* LaZnGaP₂O in P3̄m1, temperature: 300: Boltzmann equation in PET-MAD, on a structure that the potential relaxed and DFT didn't directionally averaged lattice contribution to the thermal conductivity at 300 K (MLFF + BTE) 7.56 W/m·K, BTE-calculated κ_latt in the direction of easiest heat flow at 300 K (ML interatomic potential) 10.73 W/m·K, smallest eigenvalue of κ_lat (ML potential, phonon BTE, T = 300 K) 1.23 W/m·K, max-to-min anisotropy ratio of the phonon thermal conductivity at 300 K from BTE calculations with a machine-learned force field 8.75, Tr(κL)/3 of the isotope-pure crystal at 300 K from the phonon Boltzmann equation with an ML interatomic potential 7.90 W/m·K, average phonon linewidth as a percentage of frequency at 300 K from a BTE calculation with a machine learning potential (MLP) 1.41 %
* In₁₅As₁₃S₃ in R3m, temperature: 300, grain: 50: Boltzmann equation in PET-MAD, on a structure that the potential relaxed and DFT didn't directionally averaged lattice contribution to the thermal conductivity at 300 K (MLFF + BTE) 8.80 W/m·K, BTE-calculated κ_latt in the direction of easiest heat flow at 300 K (ML interatomic potential) 9.36 W/m·K, smallest eigenvalue of κ_lat (ML potential, phonon BTE, T = 300 K) 8.51 W/m·K, max-to-min anisotropy ratio of the phonon thermal conductivity at 300 K from BTE calculations with a machine-learned force field 1.10, Tr(κL)/3 of the isotope-pure crystal at 300 K from the phonon Boltzmann equation with an ML interatomic potential 8.80 W/m·K, average phonon linewidth as a percentage of frequency at 300 K from a BTE calculation with a machine learning potential (MLP) 1.27 %
* KBa₂CaHf₃TaO₁₂ in P1, temperature: 300: Boltzmann equation in PET-MAD, on a structure that the potential relaxed and DFT didn't directionally averaged lattice contribution to the thermal conductivity at 300 K (MLFF + BTE) 2.26 W/m·K, BTE-calculated κ_latt in the direction of easiest heat flow at 300 K (ML interatomic potential) 2.39 W/m·K, smallest eigenvalue of κ_lat (ML potential, phonon BTE, T = 300 K) 2.12 W/m·K, max-to-min anisotropy ratio of the phonon thermal conductivity at 300 K from BTE calculations with a machine-learned force field 1.13, Tr(κL)/3 of the isotope-pure crystal at 300 K from the phonon Boltzmann equation with an ML interatomic potential 2.26 W/m·K, relative coherence contribution to the lattice thermal conductivity at 300 K (BTE, machine-learned potential) 36.20 %
* Ca₂TiSnO₆ in R3, temperature: 300: Boltzmann equation in PET-MAD, on a structure that the potential relaxed and DFT didn't directionally averaged lattice contribution to the thermal conductivity at 300 K (MLFF + BTE) 7.75 W/m·K, BTE-calculated κ_latt in the direction of easiest heat flow at 300 K (ML interatomic potential) 8.15 W/m·K, smallest eigenvalue of κ_lat (ML potential, phonon BTE, T = 300 K) 6.95 W/m·K, max-to-min anisotropy ratio of the phonon thermal conductivity at 300 K from BTE calculations with a machine-learned force field 1.17, Tr(κL)/3 of the isotope-pure crystal at 300 K from the phonon Boltzmann equation with an ML interatomic potential 7.82 W/m·K, average phonon linewidth as a percentage of frequency at 300 K from a BTE calculation with a machine learning potential (MLP) 2.03 %
* Mg₇Ge₂Bi₂ in Fd3̄m, temperature: 300: Boltzmann equation in PET-MAD, on a structure that the potential relaxed and DFT didn't directionally averaged lattice contribution to the thermal conductivity at 300 K (MLFF + BTE) 1.10 W/m·K, BTE-calculated κ_latt in the direction of easiest heat flow at 300 K (ML interatomic potential) 1.10 W/m·K, smallest eigenvalue of κ_lat (ML potential, phonon BTE, T = 300 K) 1.10 W/m·K, max-to-min anisotropy ratio of the phonon thermal conductivity at 300 K from BTE calculations with a machine-learned force field 1.00, Tr(κL)/3 of the isotope-pure crystal at 300 K from the phonon Boltzmann equation with an ML interatomic potential 1.11 W/m·K, average phonon linewidth as a percentage of frequency at 300 K from a BTE calculation with a machine learning potential (MLP) 5.46 %
* InGaO3 in R3m, temperature: 300: Boltzmann equation in PET-MAD, on a structure that the potential relaxed and DFT didn't directionally averaged lattice contribution to the thermal conductivity at 300 K (MLFF + BTE) 21.30 W/m·K, BTE-calculated κ_latt in the direction of easiest heat flow at 300 K (ML interatomic potential) 21.99 W/m·K, smallest eigenvalue of κ_lat (ML potential, phonon BTE, T = 300 K) 19.92 W/m·K, max-to-min anisotropy ratio of the phonon thermal conductivity at 300 K from BTE calculations with a machine-learned force field 1.10, Tr(κL)/3 of the isotope-pure crystal at 300 K from the phonon Boltzmann equation with an ML interatomic potential 21.42 W/m·K, average phonon linewidth as a percentage of frequency at 300 K from a BTE calculation with a machine learning potential (MLP) 1.44 %
* CuPdO2 in Pmmm, temperature: 300: Boltzmann equation in PET-MAD, on a structure that the potential relaxed and DFT didn't directionally averaged lattice contribution to the thermal conductivity at 300 K (MLFF + BTE) 42.23 W/m·K, BTE-calculated κ_latt in the direction of easiest heat flow at 300 K (ML interatomic potential) 59.02 W/m·K, smallest eigenvalue of κ_lat (ML potential, phonon BTE, T = 300 K) 32.57 W/m·K, max-to-min anisotropy ratio of the phonon thermal conductivity at 300 K from BTE calculations with a machine-learned force field 1.81, Tr(κL)/3 of the isotope-pure crystal at 300 K from the phonon Boltzmann equation with an ML interatomic potential 44.85 W/m·K, average phonon linewidth as a percentage of frequency at 300 K from a BTE calculation with a machine learning potential (MLP) 0.85 %
* Ba₃MoN₄ in Pbca, temperature: 300: Boltzmann equation in PET-MAD, on a structure that the potential relaxed and DFT didn't directionally averaged lattice contribution to the thermal conductivity at 300 K (MLFF + BTE) 1.08 W/m·K, BTE-calculated κ_latt in the direction of easiest heat flow at 300 K (ML interatomic potential) 1.34 W/m·K, smallest eigenvalue of κ_lat (ML potential, phonon BTE, T = 300 K) 0.76 W/m·K, max-to-min anisotropy ratio of the phonon thermal conductivity at 300 K from BTE calculations with a machine-learned force field 1.77, Tr(κL)/3 of the isotope-pure crystal at 300 K from the phonon Boltzmann equation with an ML interatomic potential 1.08 W/m·K, average phonon linewidth as a percentage of frequency at 300 K from a BTE calculation with a machine learning potential (MLP) 2.65 %